Calculated properties

formula, symmetry, case, functional, result
Rh6CoPt, Cmmm, -, PBEsol, bulk modulus 281 GPa
HgMg4S5, I-4, -, SevenNet-0 (machine-learned potential), formation energy -1.15 eV/atom
YZnAl, P6_3/mmc, "ε_biax = -3.6% in the (0001) plane, all other strains zero", LDA, calculated band gap 0.00 eV
NiAu8, I4/mmm, under uniaxial strain of -2% in the [100] direction, PET-OMat-S (machine-learned potential), volume 17.1 Å³/atom
BaSnBi2, Cmcm, -, r2SCAN, density of states within about 0.2 eV of the Fermi level 0.428 states/eV per atom
Gd4PtHg2Ga, Pmmm, -, SevenNet-l3i5 (machine-learned potential), volume 25.0 Å³/atom
Na3InCl6, R3, -, r²SCAN0, calculated band gap 6.24 eV
La6LuSe8, Fm-3m, -, MS-PBEl, calculated band gap 0.00 eV